crystal; space group; method; remark; result; lab value
F-43m InAs(110) on F-43m BeSe(110); -; r²SCAN+rVV10 with HSE06 band edges; -; "barrier height for holes going from the film to the substrate 1.24 eV; barrier height for electrons going from the substrate to the film -1.81 eV"; -
BiMgCdInO6; R3; HSE06 hybrid DFT; -; "calculated smallest direct gap 2.10 eV; calculated E_g (with SOC) 1.98 eV"; -
MgI2(0001) on top of CsS(101); -; r²SCAN+rVV10; -; "work of separation per unit area 0.149 J/m^2; shortest interatomic distance across the interface 3.89 Å; dipole potential step across the interface 0.399 eV"; -
GaSb0.25As0.75/In0.4375Ga0.5625As0.75Sb0.25 heterostructure, pseudomorphic on In0.375Al0.625As(001); -; HSE06 + SOC; -; "barrier height for electrons going from the first layer to the second layer -0.185 eV; barrier height for holes going from the first layer to the second layer -0.104 eV; calculated energy gap of the first layer 0.742 eV; calculated energy gap of the second layer 0.453 eV"; -
HfSi(110) on top of AlGaN2(010) [wurtzite (10-10)], lattice match 2; -; r²SCAN+rVV10; -; "shortest interatomic distance across the interface 1.88 Å; dipole potential step across the interface -0.589 eV"; -
BaGeO3(001) on top of RbPrSe2(0001); -; r²SCAN+rVV10; -; "work of separation per unit area 0.250 J/m^2; shortest interatomic distance across the interface 2.74 Å; dipole potential step across the interface 0.383 eV"; -
Ge0.40625Si0.59375/Si heterostructure, pseudomorphic on Si0.75Ge0.25(001); -; HSE06 + SOC; -; "barrier height for electrons going from the first layer to the second layer -0.296 eV; barrier height for holes going from the first layer to the second layer 0.306 eV; calculated energy gap of the first layer 0.951 eV; calculated energy gap of the second layer 0.961 eV"; -
MgSb2O6(001) on top of Si(111); -; r²SCAN+rVV10; -; "work of separation per unit area 3.55 J/m^2; shortest interatomic distance across the interface 1.67 Å; dipole potential step across the interface 0.289 eV"; -
film of LiF(100) on YOF(0001); -; r²SCAN+rVV10 with HSE06 band edges; -; "barrier height for holes going from the film to the substrate -2.28 eV; barrier height for electrons going from the substrate to the film 2.91 eV"; -
film of KCl(100) on Y6WO12(01-12); -; r²SCAN+rVV10 with HSE06 band edges; -; "barrier height for holes going from the film to the substrate -1.89 eV; barrier height for electrons going from the substrate to the film 0.287 eV"; -
Ti2O(0001) on top of MgS(100); -; r²SCAN+rVV10; this method failed a lab check: work of separation; work of separation per unit area 1.76 J/m^2; -
Nb(100) on top of CaO(100); -; r²SCAN+rVV10; -; "shortest interatomic distance across the interface 2.21 Å; dipole potential step across the interface 2.96 eV"; -
V3B2(201) on top of SnO2(100); -; r²SCAN+rVV10; this method failed a lab check: work of separation; work of separation per unit area 3.74 J/m^2; -
Sc3AlO; Pm-3m; r2SCAN meta-GGA; -; net spin moment 0.00 Bohr magnetons per atom; -
TmMg(111) on top of CdCl2(0001); -; r²SCAN+rVV10; -; "shortest interatomic distance across the interface 2.42 Å; dipole potential step across the interface -1.87 eV"; -
InBr(111) on top of CsS(011); -; r²SCAN+rVV10; -; "work of separation per unit area 0.326 J/m^2; shortest interatomic distance across the interface 2.77 Å; dipole potential step across the interface 1.57 eV"; -
Tc(10-11) on top of InF3(10-14); -; r²SCAN+rVV10; this method failed a lab check: work of separation; work of separation per unit area 1.72 J/m^2; -
Fm-3m CaS(100) on Ibam SiSe2(010), fit 2; -; r²SCAN+rVV10; -; "work of separation per unit area 0.234 J/m^2; shortest interatomic distance across the interface 3.20 Å; dipole potential step across the interface 0.0620 eV"; -
KF(100) on top of CsF(100); -; r²SCAN+rVV10; -; "work of separation per unit area 0.213 J/m^2; shortest interatomic distance across the interface 2.73 Å; dipole potential step across the interface 0.516 eV"; -
ZnTe0.8125S0.1875/GaSb0.75As0.25 heterostructure, pseudomorphic on InP(110); -; HSE06 + SOC; this method failed a lab check: barrier for electrons; barrier height for electrons going from the first layer to the second layer -0.377 eV; -
R-3 NaBiO3(0001) on P42/mnm SnO2(101); -; r²SCAN+rVV10 with HSE06 band edges; -; "barrier height for holes going from the film to the substrate 0.595 eV; barrier height for electrons going from the substrate to the film 0.377 eV"; -
PbF4(001) on top of MgO(100); -; r²SCAN+rVV10; -; "work of separation per unit area 0.738 J/m^2; shortest interatomic distance across the interface 1.99 Å; dipole potential step across the interface 3.18 eV"; -
6H SiC(0001)B on top of Zn2SnO4(101) [spinel (111)]; -; r²SCAN+rVV10; -; "work of separation per unit area 2.88 J/m^2; shortest interatomic distance across the interface 1.68 Å; dipole potential step across the interface 1.93 eV"; -
NaSb0.5Ta0.5O3/PbTiO3 heterostructure, pseudomorphic on CaZr0.5Ge0.5O3(001); -; a dielectric-dependent hybrid + SOC; -; "barrier height for holes going from the first layer to the second layer -1.99 eV; calculated energy gap of the first layer 5.50 eV; calculated energy gap of the second layer 2.32 eV"; -
ScGe2(010) on top of hexagonal GaN(11-20); -; r²SCAN+rVV10; -; "shortest interatomic distance across the interface 2.09 Å; dipole potential step across the interface -1.21 eV"; -
InAs/InP heterostructure, pseudomorphic on In0.81Al0.19As(001); -; HSE06 + SOC; -; "barrier height for electrons going from the first layer to the second layer 0.478 eV; barrier height for holes going from the first layer to the second layer 0.370 eV; calculated energy gap of the first layer 0.313 eV; calculated energy gap of the second layer 1.16 eV"; the interface of InP with InAs: conduction band offset 0.5 eV (InP's edge is the higher)
CaF2(111) on top of HfSiO4(100); -; r²SCAN+rVV10; -; "work of separation per unit area 1.25 J/m^2; shortest interatomic distance across the interface 2.03 Å; dipole potential step across the interface -0.739 eV"; -
Fe(110) coating on NbC(001); -; r²SCAN+rVV10; -; "interface separation energy 3.37 J/m^2; W_adh (upper limit 2 × metal surface energy) 3.37 J/m^2; equilibrium contact angle 79.2 degrees; metal–substrate distance 1.41 Å"; -
Ba2Nb5O9(001) on top of K2Te(111); -; r²SCAN+rVV10; this method failed a lab check: work of separation; work of separation per unit area 0.482 J/m^2; -
KCl(100) on top of In4Te3(010); -; r²SCAN+rVV10; -; "work of separation per unit area 0.141 J/m^2; shortest interatomic distance across the interface 3.47 Å; dipole potential step across the interface -0.707 eV"; -
Ta3N; P6322; r2SCAN meta-GGA; -; calculated bandgap 0.00 eV; -
film of CaZrO3(010) on orthorhombic SrZrO3(010); -; r²SCAN+rVV10 with HSE06 band edges; -; "barrier height for holes going from the film to the substrate -0.184 eV; barrier height for electrons going from the substrate to the film 0.145 eV"; -